Simulation summary

According to r2SCAN, Ir in an interstitial position in baddeleyite-type hafnium oxide (charge +3, atom: O with 1 Ir at 2.05 Å and 3 Hf at 2.13 to 2.22 Å, 2.0 Å from the defect) has a Bader charge of O (ground state) of -1.19 e and a change in the Bader charge of O (from the perfect crystal) of 0.10 e.

At the rev-vdW-DF2 with spin-orbit coupling level, a 3-layer stack of GaSe in AbbA BaaB AbbA stacking (stacking sequence read from the bottom up, capital letters denote anions) (remark: not checked against measurements) shows a mean electrostatic potential at layer 2's atoms minus layer 1's (from the bottom) of 11.4 mV and a mean electrostatic potential at layer 3's atoms minus layer 2's (from the bottom) of -11.4 mV.

According to r2SCAN, an O atom (neighbours Ga at 1.83 Å (which has 3 O), Ga at 1.87 Å (4 O), Zn at 1.99 Å (4 O); 2.79 Å from the defect) at an O vacancy (charge +1; the missing O was bonded to 3 Ga; nearest metals Ga at 1.7 Å, Ga at 1.7 Å, Zn at 3.1 Å, Ga at 3.3 Å and Zn at 3.3 Å) in non-crystalline In–Ga–Zn oxide with [In]:[Ga]:[Zn] = 1:3:2 (remark: a learned potential made the glass; this form is never the stable one in HSE06) has a net s spin on the atom (in its PAW sphere) of 0.004 electrons and a net p spin on the atom (in its PAW sphere) of 0.050 electrons.

At the LDA on r2SCAN+rVV10 geometries level, a free-standing (100) film of 6 cation layers cut from body-centred tetragonal (P42/mnm) ZnO (indices based on a 5.5 × 5.5 × 3.3 Å unit cell, bare surfaces) (remark: not checked against measurements) shows a surface energy (mean of both faces) of 0.78 J/m2, an energy relative to the bulk wurtzite (P63mc) phase of 217.9 meV per cation, an energy of the crystal that it was cut from relative to the bulk wurtzite (P63mc) phase of 73.0 meV per cation and a magnitude of the difference between its faces' vacuum levels of 0.01 eV.

At the collision-limit rate theory on ωB97M-V//ωB97X-D3(BJ) level, the metathesis reaction Hf(CH₃O)₄ + Al(CH₃)₃ → Hf(CH₃O)₃(CH₃) + Al(CH₃O)(CH₃)₂ in the gas phase (remark: not checked against measurements; no saddle was found, and the real rate may be far lower; one step's saddle wasn't found in DFT; the pair may be trapped as a complex) shows a log10 of an upper bound on the reaction probability per collision (100 °C, high-pressure limit) of -2.3, a log10 of an upper bound on the reaction probability per collision (200 °C, high-pressure limit) of -1.5, a log10 of an upper bound on the reaction probability per collision (300 °C, high-pressure limit) of -1.0 and a log10 of an upper bound on the reaction probability per collision (400 °C, high-pressure limit) of -0.7.

According to r2SCAN+rVV10//rev-vdW-DF2, the dissociation of adsorbed CCC(CH₃)CO into adsorbed CCC(CH₂)CO and H on Ru(101̄5) (remark: the same calculation in rev-vdW-DF2 missed its lab check) has an activation barrier from the adsorbed reactant of 0.88 eV.

At the LAK ΔSCF on r2SCAN geometries level, an Al atom (bonded to 1 O at 1.88 Å, 1 N at 2.00 Å and 3 Ti at 2.81 to 2.98 Å; bonded to the added N; in the electrode's outer plane) at interstitial N (0.4 Å outside the electrode's outer plane) in a stack of monoclinic HfO2(001) between Ti3AlC(001) electrodes (remark: atoms' shifts narrowly missed their lab check; one small model of the interface; the stack's own moments are left out; the frozen core made Al's shifts 12% off in test molecules) shows a core-level Al 2p binding-energy shift (relative to the same atom without the defect) of 0.53 eV.

According to r2SCAN, an excess oxygen atom in a-Ta₅₀N₃₂O₁₈ (in one simulation cell, at the highest saddle point of the most favorable long-range diffusion path, 1.99, 2.02 and 2.08 Å from neighboring Ta atoms, excluding zero-point energy) (remark: not checked against measurements; exchange with the host's own atoms wasn't searched, and may be easier; for H in metallic glasses such barriers are mostly above the measured ones; a learned potential made the glass) has an activation energy of permeation (per atom, from triplet O2 gas) of -1.45 eV and an activation energy of diffusion of 2.96 eV.

According to r2SCAN ΔSCF, a complex of Ga substituting for In and H in an interstitial position in cubic indium oxide (charge +1, on the In site with 6 O at 2.13 to 2.23 Å, atom: O with 1 H at 0.99 Å, 3 In at 2.19 to 2.24 Å and 1 O at 2.57 Å, 1.0 Å from the defect) (remark: such values missed their lab check) has a core-level O 1s binding-energy shift (relative to the perfect crystal) of 2.16 eV, an initial-state part of the O 1s shift (relative to the perfect crystal) of 1.42 eV and a final-state (screening) part of the O 1s shift (relative to the perfect crystal) of 0.74 eV.

According to r2SCAN+rVV10, a parallel-plate capacitor of wurtzite-type Al₀.₆₇Sc₀.₃₃N(0001) with both Al(111) plates grounded (8 cation monolayers, alloy ordered with zigzag chains of the minor cation, misfit taken up by straining the fcc Al, atomically abrupt interfaces, no domain walls, numbering starts at the interface with negative polarization charge) (remark: not checked against measurements; an electrode reconstructed) has an out-of-plane polar cation-anion offset in cation plane 1 of 0.49 Å, an out-of-plane polar cation-anion offset in cation plane 2 of 0.51 Å, an out-of-plane polar cation-anion offset in cation plane 3 of 0.52 Å, an out-of-plane polar cation-anion offset in cation plane 4 of 0.51 Å, an out-of-plane polar cation-anion offset in cation plane 5 of 0.51 Å and an out-of-plane polar cation-anion offset in cation plane 6 of 0.51 Å.

According to r2SCAN ΔSCF on r2SCAN+rVV10 geometries, a Si atom (bonded to 3 C and Se; one of 2 alike) of gaseous bis(trimethylsilyl)selenium (Se(SiMe3)2) (isolated molecular species) (remark: its lab check passed, but lacked some of these elements) has a core-level Si 2p3/2 binding energy (from the vacuum level, calibrated to one measured line) of 106.04 eV, a core-level Si 2p3/2 binding-energy shift (relative to Si bonded to 4 H in gaseous SiH4) of -1.06 eV, an initial-state part of the Si 2p3/2 shift (relative to Si bonded to 4 H in gaseous SiH4) of -0.03 eV and a final-state (screening) part of the Si 2p3/2 shift (relative to Si bonded to 4 H in gaseous SiH4) of -1.03 eV.

At the B2GP-PLYP-D3(BJ)//ωB97X-D3(BJ) level, the gas-phase dissociative electron attachment e⁻ + MoO2Cl2(py) → MoO2Cl(py)⁻ + Cl (py: pyridine) (remark: not checked against measurements) shows a thermochemical threshold energy at 0 K of 2.05 eV.

At the rev-vdW-DF2 level, the CH₃NCH₂* + O* → CH₃NCH* + OH* step on the (110) surface of W shows a C-H distance in the transition state (breaking bond) of 1.56 Å, a H-O distance in the transition state (forming bond) of 1.22 Å, a magnitude of the transition state's imaginary frequency (rigid slab) of 1364 cm-1, a net Bader charge on the adsorbate in the transition state of -1.83 e and a zero-point correction to the forward barrier of -0.10 eV.

At the r2SCAN+rVV10 level, one chlorine atom on defect-free free-standing hexagonal bilayer SiO₂ (position: landing site) shows a distance from the sheet's mid-plane of 4.42 Å, a Bader charge of Cl of -0.04 e, a magnetic moment in the PAW sphere of Cl of 0.69 μB, a shortest distance from the guest Cl to the sheet's O of 2.75 Å, a largest displacement of an atom of the sheet of 0.14 Å and a net spin moment of 1 μB.

According to rev-vdW-DF2//r2SCAN+rVV10, the reaction F* + H* → HF(g) (recombinative desorption) at two neighbouring atoms of a step's edge (C-F and C-H) on bilayer-stepped 4H-SiC(0001), otherwise H-saturated (2.62 nm² simulation cell) (remark: r2SCAN+rVV10 missed its lab check on barriers; a higher saddle may lie on the way; a spin crossing wasn't calculated; its electronic state is in doubt; other bonds change too; the surface rearranged as it relaxed) has a reverse barrier (from the adsorbed products) of 0.54 eV.

At the LAK on r2SCAN geometries level, an In atom (neighbours O at 2.12, 2.15, 2.23, 2.23, 2.24 and 2.33 Å; nearest metal Zn at 2.89 Å; 4.93 Å from the defect) at an O vacancy (charge +1; the missing O was bonded to 1 In, 1 Ga and 1 Zn; nearest metals Ga at 1.6 Å, In at 2.3 Å, Zn at 2.6 Å, Ga at 3.4 Å and Zn at 3.5 Å) in non-crystalline In–Ga–Zn oxide with [In]:[Ga]:[Zn] = 2:1:1 (remark: a learned potential made the glass; this form is never the stable one in HSE06) shows a net s spin on the atom (in its PAW sphere) of 0.002 electrons, a net p spin on the atom (in its PAW sphere) of 0.001 electrons and a net d spin on the atom (in its PAW sphere) of 0.001 electrons.

At the r2SCAN with half a core hole level, the mean spectrum of 8 random O atoms in amorphous indium-zinc oxide (1:3 In:Zn) (undefected host, quenched structure no. 4, broadening width 1 eV, energies corrected to reproduce the experimental peak in ZnO) (remark: such values missed their lab check; a learned potential made the glass) shows an onset of the O K-edge absorption (where the cross-section reaches 0.25 Mb) of 531.75 eV, a centroid of the O K-edge absorption (over 528 to 548 eV) of 538.65 eV and a peak energy of the O K-edge absorption (the only peak) of 534.7 eV.

At the RPBE + Boltzmann transport level, CsCl-type AlIr (remark: the same calculation in r2SCAN missed its lab check) shows an electron mean free path at 295 K, as ρλ over the phonon-limited resistivity of 62.9 nm and a current-weighted electron mean free path at 295 K of 104 nm.

At the PBE0-D3(BJ) level, gaseous [Ga(OH)]2 shows a Ga-O distance (centre to ligand) of 2.016 Å, an intrinsic atomic orbital charge on the central Ga of 0.41 e, a Bader charge on the central Ga of 0.72 e and a distance between the two central atoms of 3.232 Å.

According to HSE06 on r2SCAN geometries, the metal with the most spin at interstitial H (charge 0; with a neutral H atom or a hole on O) in non-crystalline In–Ga–Zn oxide with [In]:[Ga]:[Zn] = 1:3:6 (remark: a learned potential made the glass; the isotropic part lacks core polarization; such forms are almost never the stable ones; some sites aren't minima in HSE06; most sites ionize in HSE06) has an isotropic ⁶⁷Zn hyperfine coupling (mean over 10 sites where that is Zn) of -47.0 MHz, an isotropic ⁶⁷Zn hyperfine coupling (lowest of 10 sites where that is Zn) of -75.0 MHz, an isotropic ⁶⁷Zn hyperfine coupling (highest of 10 sites where that is Zn) of -8.0 MHz, a scatter (1σ) of the isotropic ⁶⁷Zn hyperfine coupling (over 10 sites where that is Zn) of 21 MHz, an isotropic ⁶⁷Zn hyperfine coupling (mean over the 3 sites where it's bonded to 3 O and 1 H) of -59.0 MHz and an isotropic ⁶⁷Zn hyperfine coupling (mean over the 5 sites where it's bonded to 4 O and 1 H) of -55.0 MHz.

According to ωB97M-V//ωB97X-D3(BJ), the gas-phase dissociative electron attachment e⁻ + YCl2(OEt) → YCl(OEt) + Cl⁻ (remark: not checked against measurements) has a thermochemical threshold energy at 0 K of 1.78 eV.

At the rev-vdW-DF2 level, the MoO₂(CH₃)F* + H* → MoO₂F* + CH₄* step on the (110) surface of Mo (remark: this method missed its lab check; the saddle is only one stage's, and another may be higher; DFT didn't follow the whole path) shows an activation barrier from the separately adsorbed reactants of 0.75 eV.

At the RPBE//rev-vdW-DF2 level, the reaction Al(CH3)2* + RhCl(CO)2* → Al(CH3)2Cl* + Rh(CO)2* on Rh(211) (remark: the barrier may be far too high, as the path may not begin at the reactant's lowest pose; only an estimate, as no saddle converged; further bonds break past the saddle) shows an activation barrier from the separately adsorbed reactants of 1.21 eV.

According to r2SCAN+rVV10, the etch step (*Si)2(*SiF)SiF + F2(g) → (*Si)(*SiF)SiF2 + *SiF (F2 breaking the Si-Si back bond) on F-terminated Si(100)-(2×1), one F per dimer atom (in-plane supercell area: 1.18 nm2) (remark: not checked against measurements) has a reaction energy (from the separated reactants to the product) of -7.22 eV.